Relaxed structures from a DFT study of interstitial Pt at the Frank partial of interstitial type in Si (Fd-3m)

They can include metastable forms and reference structures, such as a clean host or a free molecule. Learned potentials proposed many of the starting structures, and made any amorphous part.

The defect in the dipole's cell (PtSi624), relaxed in r2SCAN:
625
Lattice="20.0514 -20.3168 -0.0005 20.2121 20.3168 -0.0013 0 0 15.3992" pbc="T T T"
Si 25.355 -12.413 0.017
Si 18.644 -9.768 0.015
Si 14.145 -9.121 0
Si 20.889 -9.036 0.034
Si 14.153 -6.739 0.038
Si 23.347 5.922 0.042
Si 25.562 6.846 0.022
Si 18.804 9.02 0.031
Si 21.05 9.777 0.007
Si 14.333 12.387 0.025
Si 25.371 -10.074 0.054
Si 27.658 -9.557 0.098
Si 27.658 -7.18 0.114
Si 20.908 -6.693 0.072
Si 23.181 -6.035 0.09
Si 16.389 -5.883 0.061
Si 23.214 -3.677 0.12
Si 16.405 -3.506 0.109
Si 25.483 -3.017 0.146
Si 11.806 -2.804 0.116
Si 18.688 -2.733 0.113
Si 21.063 0.375 0.143
Si 21.075 2.75 0.101
Si 23.353 3.534 0.074
Si 16.47 3.598 0.126
Si 16.508 5.974 0.09
Si 9.782 6.542 0.128
Si 18.786 6.667 0.064
Si 12.049 7.116 0.114
Si 12.046 9.493 0.099
Si 14.326 10.042 0.056
Si 29.939 -6.661 0.15
Si 29.961 -4.297 0.222
Si 18.766 -0.363 0.163
Si 14.181 2.886 0.158
Si 9.76 4.148 0.173
Si 25.461 -0.64 0.254
Si 14.188 0.469 0.27
Si 11.922 -0.295 0.423
Si 27.764 -0.407 0.513
Si 8.276 -1.329 1.471
Si 5.986 -1.129 1.599
Si 31.378 1.39 1.556
Si 33.685 -1.102 1.722
Si 5.931 1.13 1.656
Si 33.66 1.161 1.66
Si 3.816 1.953 1.747
Si 22.05 18.358 1.736
Si 19.724 -19.146 1.768
Si 17.551 -15.992 1.844
Si 6.376 -4.744 1.84
Si 8.499 -3.619 1.839
Si 35.801 -1.945 1.76
Si 37.792 1.983 1.763
Si 31.178 3.707 1.827
Si 33.308 4.811 1.841
Si 22.113 16.019 1.835
Si 19.897 19.161 1.76
Si 24.109 -16.068 1.872
Si 19.747 -15.207 1.86
Si 26.44 -13.267 1.942
Si 13.089 -13.177 1.869
Si 19.75 -12.877 1.899
Si 15.273 -12.216 1.891
Si 21.985 -12.158 1.919
Si 15.28 -9.859 1.925
Si 10.817 -9.539 1.889
Si 17.508 -9.014 1.945
Si 10.86 -7.165 1.886
Si 33.326 -4.746 1.919
Si 35.615 -4.249 1.882
Si 6.357 4.728 1.898
Si 26.737 6.084 1.935
Si 28.851 7.273 1.883
Si 22.2 9.039 1.933
Si 28.887 9.644 1.889
Si 24.418 9.923 1.916
Si 17.7 12.153 1.92
Si 24.423 12.276 1.884
Si 19.932 12.887 1.895
Si 26.608 13.25 1.863
Si 19.921 15.219 1.858
Si 28.744 -10.47 2.028
Si 22.006 -9.825 1.958
Si 24.283 -9.211 1.982
Si 24.303 -6.853 2.015
Si 17.526 -6.653 1.984
Si 26.586 -6.252 2.043
Si 12.988 -6.015 1.967
Si 19.788 -5.888 2
Si 12.978 -3.583 2.03
Si 19.826 -3.523 2.039
Si 22.115 -2.805 2.049
Si 15.244 -2.732 2.041
Si 24.523 2.734 1.986
Si 19.91 3.526 2.023
Si 26.786 3.627 1.965
Si 19.932 5.892 1.99
Si 13.119 6.189 2.042
Si 22.192 6.674 1.965
Si 15.398 6.816 2.014
Si 8.695 7.471 2.038
Si 15.415 9.179 1.983
Si 17.688 9.815 1.955
Si 10.967 10.39 2.037
Si 13.252 13.241 1.954
Si 31.015 -7.563 2.06
Si 26.612 -3.853 2.079
Si 22.151 -0.42 2.099
Si 24.421 0.326 2.136
Si 17.604 0.419 2.097
Si 17.62 2.795 2.051
Si 10.799 3.145 2.131
Si 13.082 3.785 2.075
Si 28.913 -3.3 2.193
Si 15.33 -0.34 2.161
Si 10.879 0.711 2.426
Si 28.853 -0.918 2.562
Si 8.816 -0.064 3.332
Si 30.846 0.074 3.394
Si 4.999 -1.912 3.547
Si 7.138 1.596 3.572
Si 34.628 1.951 3.607
Si 20.723 -18.346 3.705
Si 32.512 -1.591 3.652
Si 2.838 -1.152 3.657
Si 36.796 -1.14 3.691
Si 2.813 1.158 3.676
Si 36.779 1.173 3.677
Si 18.887 18.358 3.693
Si 20.818 -16.005 3.782
Si 23.038 -15.273 3.8
Si 16.46 -15.222 3.774
Si 23.073 -12.961 3.841
Si 16.432 -12.899 3.812
Si 18.645 -12.099 3.828
Si 11.96 -10.208 3.814
Si 7.57 -7.668 3.794
Si 9.71 -6.515 3.8
Si 5.167 -4.198 3.755
Si 9.727 -4.129 3.787
Si 32.237 -3.889 3.839
Si 7.445 3.876 3.819
Si 29.968 4.199 3.781
Si 34.502 4.247 3.761
Si 29.992 6.593 3.796
Si 32.129 7.745 3.796
Si 25.583 9.208 3.835
Si 27.739 10.288 3.813
Si 21.045 12.118 3.823
Si 23.251 12.943 3.803
Si 16.61 12.955 3.845
Si 16.632 15.27 3.81
Si 23.21 15.262 3.767
Si 18.844 16.015 3.781
Si 25.355 -12.413 3.869
Si 25.371 -10.073 3.905
Si 18.652 -9.759 3.866
Si 27.658 -9.555 3.95
Si 14.123 -9.151 3.852
Si 20.9 -9.018 3.885
Si 14.141 -6.761 3.889
Si 20.926 -6.668 3.922
Si 23.206 -5.988 3.941
Si 16.377 -5.895 3.913
Si 21.068 2.746 3.946
Si 27.925 2.817 3.917
Si 23.356 3.524 3.917
Si 23.349 5.912 3.886
Si 16.509 5.972 3.94
Si 18.787 6.665 3.914
Si 25.575 6.812 3.86
Si 18.803 9.018 3.881
Si 21.049 9.775 3.857
Si 14.327 10.041 3.908
Si 14.336 12.386 3.879
Si 27.656 -7.177 3.968
Si 29.93 -6.637 4.001
Si 23.247 -3.612 3.977
Si 16.394 -3.516 3.961
Si 25.533 -2.913 4.004
Si 11.808 -2.805 3.966
Si 18.673 -2.741 3.967
Si 18.726 -0.368 4.023
Si 20.999 0.372 4.012
Si 14.183 2.883 4.008
Si 16.472 3.595 3.976
Si 9.761 4.148 4.022
Si 9.783 6.541 3.977
Si 12.051 7.113 3.967
Si 12.049 9.488 3.958
Si 29.944 -4.26 4.071
Si 25.527 -0.487 4.101
Si 14.196 0.466 4.119
Si 11.927 -0.296 4.272
Si 27.787 0.266 4.291
Si 8.277 -1.329 5.318
Si 5.987 -1.128 5.446
Si 31.347 1.354 5.389
Si 5.937 1.131 5.504
Si 33.635 1.153 5.505
Si 19.697 -19.145 5.628
Si 35.812 -1.946 5.627
Si 33.706 -1.109 5.579
Si 3.824 1.953 5.597
Si 37.756 1.978 5.627
Si 22.036 18.363 5.594
Si 19.879 19.162 5.628
Si 24.112 -16.067 5.721
Si 17.544 -15.995 5.697
Si 19.743 -15.208 5.71
Si 13.081 -13.193 5.718
Si 19.75 -12.877 5.749
Si 15.265 -12.223 5.739
Si 10.812 -9.552 5.736
Si 10.859 -7.175 5.733
Si 6.375 -4.743 5.688
Si 35.611 -4.25 5.734
Si 8.498 -3.619 5.687
Si 31.183 3.666 5.684
Si 6.359 4.728 5.748
Si 33.301 4.796 5.694
Si 28.841 7.238 5.728
Si 28.888 9.619 5.731
Si 24.424 12.27 5.725
Si 19.931 12.889 5.745
Si 26.605 13.252 5.71
Si 19.921 15.221 5.71
Si 22.109 16.025 5.685
Si 26.442 -13.267 5.792
Si 21.986 -12.154 5.769
Si 15.277 -9.866 5.773
Si 22.01 -9.82 5.807
Si 24.287 -9.2 5.83
Si 17.506 -9.016 5.794
Si 17.526 -6.655 5.833
Si 12.985 -6.021 5.817
Si 33.32 -4.742 5.764
Si 26.738 3.612 5.83
Si 19.933 5.889 5.84
Si 26.726 6.062 5.787
Si 22.196 6.667 5.814
Si 22.201 9.033 5.781
Si 15.416 9.179 5.833
Si 17.688 9.815 5.805
Si 24.421 9.913 5.754
Si 17.7 12.153 5.772
Si 13.25 13.245 5.804
Si 28.745 -10.47 5.877
Si 31.009 -7.542 5.908
Si 24.309 -6.837 5.863
Si 26.59 -6.228 5.889
Si 19.788 -5.886 5.85
Si 26.621 -3.82 5.923
Si 12.977 -3.587 5.881
Si 19.823 -3.522 5.889
Si 22.109 -2.797 5.904
Si 15.242 -2.735 5.894
Si 22.126 -0.418 5.946
Si 24.482 2.746 5.864
Si 17.621 2.794 5.902
Si 19.914 3.524 5.876
Si 13.084 3.78 5.925
Si 13.121 6.181 5.891
Si 15.399 6.814 5.863
Si 8.698 7.472 5.887
Si 10.964 10.402 5.887
Si 28.895 -3.184 5.992
Si 15.325 -0.342 6.021
Si 24.381 0.346 5.979
Si 17.598 0.418 5.965
Si 10.8 3.144 5.981
Si 28.804 -0.738 6.297
Si 10.881 0.71 6.274
Si 8.818 -0.065 7.179
Si 30.808 0.085 7.26
Si 5.003 -1.91 7.394
Si 7.141 1.595 7.422
Si 20.73 -18.344 7.546
Si 32.486 -1.579 7.491
Si 2.842 -1.153 7.506
Si 2.817 1.157 7.521
Si 36.726 1.172 7.543
Si 34.555 1.931 7.485
Si 20.822 -16.004 7.629
Si 23.041 -15.27 7.648
Si 16.451 -15.229 7.625
Si 7.569 -7.673 7.636
Si 9.708 -6.518 7.646
Si 5.167 -4.196 7.602
Si 9.726 -4.131 7.634
Si 36.765 -1.142 7.573
Si 29.959 4.184 7.626
Si 34.491 4.234 7.616
Si 29.99 6.581 7.643
Si 32.123 7.741 7.642
Si 23.249 12.947 7.642
Si 23.209 15.264 7.61
Si 18.841 16.015 7.632
Si 18.863 18.36 7.565
Si 23.076 -12.958 7.689
Si 16.426 -12.905 7.66
Si 25.357 -12.408 7.716
Si 18.64 -12.102 7.676
Si 11.96 -10.212 7.661
Si 18.651 -9.761 7.715
Si 14.122 -9.152 7.7
Si 20.899 -9.017 7.734
Si 14.143 -6.761 7.738
Si 32.231 -3.877 7.683
Si 7.445 3.875 7.669
Si 23.345 5.915 7.745
Si 25.568 6.818 7.705
Si 18.803 9.018 7.73
Si 25.579 9.211 7.677
Si 21.048 9.774 7.703
Si 27.739 10.283 7.651
Si 21.045 12.117 7.67
Si 14.335 12.39 7.729
Si 16.609 12.956 7.697
Si 16.63 15.272 7.66
Si 25.374 -10.067 7.752
Si 27.661 -9.549 7.794
Si 27.657 -7.17 7.807
Si 20.927 -6.667 7.771
Si 29.917 -6.585 7.832
Si 23.205 -5.985 7.79
Si 16.38 -5.894 7.762
Si 23.25 -3.609 7.827
Si 16.399 -3.515 7.812
Si 11.806 -2.805 7.815
Si 18.681 -2.738 7.822
Si 21.065 2.748 7.809
Si 27.879 2.849 7.787
Si 23.343 3.528 7.796
Si 16.473 3.596 7.827
Si 16.509 5.971 7.79
Si 9.784 6.54 7.826
Si 18.787 6.665 7.764
Si 12.052 7.108 7.812
Si 12.051 9.481 7.797
Si 14.327 10.043 7.757
Si 29.922 -4.18 7.886
Si 25.532 -2.905 7.853
Si 25.477 -0.477 7.931
Si 18.746 -0.366 7.886
Si 21.032 0.374 7.889
Si 14.183 2.884 7.859
Si 9.761 4.147 7.871
Si 14.19 0.467 7.974
Si 11.924 -0.296 8.123
Si 27.708 0.306 8.095
Si 8.28 -1.328 9.166
Si 5.991 -1.129 9.295
Si 31.221 1.333 9.308
Si 5.937 1.13 9.353
Si 33.532 1.151 9.393
Si 3.824 1.953 9.444
Si 22.047 18.356 9.444
Si 19.71 -19.147 9.466
Si 17.554 -15.994 9.54
Si 6.375 -4.741 9.534
Si 8.499 -3.618 9.535
Si 35.726 -1.931 9.498
Si 33.59 -1.109 9.476
Si 37.773 1.979 9.456
Si 31.156 3.673 9.548
Si 33.286 4.798 9.538
Si 22.113 16.017 9.536
Si 19.894 19.16 9.475
Si 24.111 -16.067 9.57
Si 19.749 -15.206 9.556
Si 26.441 -13.268 9.639
Si 13.078 -13.189 9.565
Si 19.752 -12.875 9.596
Si 15.264 -12.221 9.586
Si 21.987 -12.153 9.616
Si 15.279 -9.863 9.621
Si 10.814 -9.545 9.582
Si 17.509 -9.013 9.642
Si 10.86 -7.17 9.58
Si 33.317 -4.735 9.609
Si 35.605 -4.244 9.58
Si 6.358 4.727 9.596
Si 26.723 6.098 9.63
Si 28.843 7.259 9.57
Si 22.197 9.041 9.63
Si 28.889 9.633 9.573
Si 24.41 9.937 9.587
Si 17.701 12.152 9.622
Si 24.419 12.286 9.566
Si 19.933 12.887 9.594
Si 26.606 13.255 9.552
Si 19.921 15.219 9.558
Si 28.744 -10.471 9.722
Si 22.012 -9.819 9.655
Si 24.287 -9.201 9.678
Si 31.008 -7.557 9.718
Si 24.31 -6.838 9.711
Si 17.531 -6.651 9.683
Si 26.591 -6.239 9.731
Si 12.986 -6.018 9.665
Si 19.796 -5.88 9.701
Si 12.977 -3.585 9.73
Si 19.839 -3.514 9.742
Si 15.242 -2.733 9.743
Si 24.516 2.75 9.724
Si 19.911 3.526 9.733
Si 26.753 3.668 9.709
Si 19.93 5.892 9.691
Si 13.12 6.186 9.741
Si 22.189 6.675 9.665
Si 15.399 6.815 9.713
Si 8.696 7.471 9.735
Si 15.416 9.179 9.682
Si 17.689 9.815 9.655
Si 10.964 10.393 9.716
Si 13.245 13.249 9.652
Si 26.621 -3.835 9.77
Si 28.887 -3.151 9.834
Si 22.133 -2.787 9.763
Si 22.201 -0.408 9.824
Si 17.599 0.419 9.816
Si 17.62 2.795 9.756
Si 10.799 3.145 9.831
Si 13.083 3.783 9.775
Si 15.326 -0.341 9.871
Si 24.494 0.34 9.899
Si 10.878 0.712 10.124
Si 28.522 -0.703 10.156
Si 8.817 -0.065 11.03
Si 5.01 -1.915 11.243
Si 30.568 0.171 11.26
Si 7.141 1.595 11.272
Si 34.601 1.953 11.289
Si 20.731 -18.345 11.391
Si 32.304 -1.551 11.374
Si 2.851 -1.154 11.354
Si 36.771 -1.14 11.401
Si 2.819 1.157 11.368
Si 36.756 1.174 11.369
Si 34.511 4.252 11.444
Si 18.868 18.357 11.402
Si 20.82 -16.005 11.479
Si 23.039 -15.273 11.498
Si 16.468 -15.219 11.466
Si 23.072 -12.963 11.538
Si 16.436 -12.896 11.504
Si 18.648 -12.095 11.523
Si 11.963 -10.196 11.509
Si 14.127 -9.144 11.548
Si 7.569 -7.658 11.482
Si 9.71 -6.51 11.493
Si 5.17 -4.202 11.453
Si 9.726 -4.126 11.482
Si 32.232 -3.878 11.532
Si 7.445 3.876 11.518
Si 29.931 4.251 11.472
Si 29.997 6.625 11.49
Si 25.543 6.89 11.518
Si 32.133 7.762 11.489
Si 25.566 9.26 11.51
Si 27.739 10.303 11.492
Si 21.047 12.118 11.521
Si 23.256 12.937 11.499
Si 16.607 12.958 11.544
Si 16.626 15.274 11.506
Si 23.213 15.257 11.465
Si 18.84 16.013 11.48
Si 25.353 -12.416 11.565
Si 25.369 -10.078 11.6
Si 18.657 -9.754 11.563
Si 27.654 -9.563 11.644
Si 20.906 -9.011 11.583
Si 14.145 -6.755 11.586
Si 20.939 -6.659 11.62
Si 29.923 -6.66 11.644
Si 23.221 -5.975 11.639
Si 16.382 -5.891 11.61
Si 27.908 2.873 11.628
Si 23.358 3.534 11.641
Si 23.345 5.926 11.591
Si 16.509 5.973 11.641
Si 18.787 6.667 11.615
Si 18.804 9.019 11.581
Si 12.046 9.494 11.645
Si 21.05 9.777 11.555
Si 14.326 10.043 11.605
Si 14.333 12.388 11.573
Si 27.649 -7.189 11.652
Si 29.947 -4.295 11.657
Si 23.29 -3.595 11.678
Si 16.4 -3.512 11.66
Si 25.583 -2.879 11.696
Si 11.807 -2.802 11.664
Si 18.682 -2.736 11.667
Si 18.751 -0.365 11.732
Si 21.04 0.375 11.728
Si 21.076 2.751 11.659
Si 14.181 2.885 11.709
Si 16.47 3.598 11.678
Si 9.761 4.149 11.721
Si 9.783 6.542 11.676
Si 12.05 7.117 11.662
Si 25.865 -0.461 11.751
Si 14.19 0.468 11.823
Si 11.922 -0.294 11.973
Pt 28.155 0.438 12.242
Si 8.281 -1.329 13.019
Si 5.992 -1.13 13.146
Si 31.391 1.448 13.145
Si 33.607 -1.092 13.249
Si 5.936 1.13 13.203
Si 33.667 1.17 13.219
Si 19.712 -19.145 13.311
Si 35.74 -1.934 13.322
Si 3.824 1.953 13.293
Si 37.776 1.983 13.299
Si 22.052 18.357 13.287
Si 19.899 19.161 13.312
Si 24.111 -16.067 13.42
Si 17.549 -15.992 13.391
Si 19.745 -15.207 13.407
Si 13.102 -13.159 13.407
Si 19.749 -12.877 13.446
Si 15.283 -12.206 13.432
Si 10.82 -9.526 13.431
Si 10.861 -7.156 13.429
Si 6.377 -4.746 13.388
Si 35.604 -4.245 13.428
Si 8.5 -3.62 13.387
Si 31.209 3.769 13.354
Si 26.709 3.867 13.413
Si 6.358 4.728 13.447
Si 33.337 4.833 13.375
Si 26.688 6.236 13.449
Si 28.85 7.311 13.412
Si 28.888 9.671 13.42
Si 24.425 12.273 13.429
Si 19.933 12.887 13.444
Si 26.61 13.248 13.408
Si 19.922 15.219 13.407
Si 22.114 16.017 13.385
Si 26.441 -13.267 13.49
Si 21.985 -12.157 13.466
Si 15.287 -9.85 13.469
Si 22.007 -9.825 13.505
Si 24.285 -9.212 13.527
Si 17.515 -9.007 13.49
Si 17.535 -6.645 13.53
Si 12.989 -6.011 13.514
Si 19.799 -5.878 13.547
Si 33.315 -4.745 13.456
Si 19.933 5.893 13.541
Si 22.193 6.678 13.515
Si 22.201 9.042 13.483
Si 15.415 9.18 13.531
Si 17.688 9.816 13.504
Si 24.422 9.919 13.458
Si 17.701 12.153 13.469
Si 13.246 13.242 13.498
Si 28.743 -10.47 13.575
Si 31.005 -7.545 13.582
Si 24.306 -6.854 13.56
Si 26.591 -6.257 13.584
Si 26.639 -3.859 13.609
Si 12.978 -3.58 13.579
Si 19.842 -3.511 13.584
Si 22.138 -2.79 13.595
Si 15.244 -2.731 13.592
Si 22.254 -0.405 13.624
Si 24.588 0.339 13.634
Si 17.621 2.796 13.603
Si 24.549 2.775 13.568
Si 19.912 3.528 13.577
Si 13.081 3.785 13.625
Si 13.118 6.189 13.59
Si 15.397 6.816 13.563
Si 8.696 7.471 13.586
Si 10.962 10.402 13.575
Si 28.99 -3.454 13.658
Si 15.327 -0.339 13.718
Si 17.6 0.421 13.659
Si 10.798 3.146 13.681
Si 28.861 -1.144 13.988
Si 10.876 0.712 13.975
Si 28.47 1.27 14.504
Si 8.814 -0.064 14.882
Si 30.759 0.164 14.975
Si 5.009 -1.914 15.093
Si 7.136 1.595 15.124
Si 20.731 -18.344 15.24
Si 32.468 -1.583 15.204
Si 2.849 -1.154 15.201
Si 36.786 -1.138 15.229
Si 2.819 1.157 15.217
Si 36.79 1.176 15.227
Si 34.642 1.954 15.159
Si 18.879 18.356 15.238
Si 20.82 -16.003 15.329
Si 23.039 -15.272 15.348
Si 16.461 -15.222 15.323
Si 7.571 -7.666 15.342
Si 9.711 -6.514 15.348
Si 5.17 -4.201 15.304
Si 9.727 -4.129 15.336
Si 28.001 3.409 15.319
Si 34.503 4.249 15.306
Si 30.1 4.455 15.3
Si 30.054 6.772 15.338
Si 32.186 7.829 15.339
Si 23.213 15.258 15.315
Si 18.842 16.013 15.328
Si 23.073 -12.961 15.389
Si 16.429 -12.901 15.359
Si 18.64 -12.105 15.376
Si 11.985 -10.149 15.361
Si 32.248 -3.891 15.39
Si 7.444 3.875 15.369
Si 25.577 9.23 15.395
Si 27.742 10.291 15.359
Si 21.047 12.118 15.372
Si 23.255 12.939 15.352
Si 16.608 12.956 15.392
Si 16.628 15.272 15.354
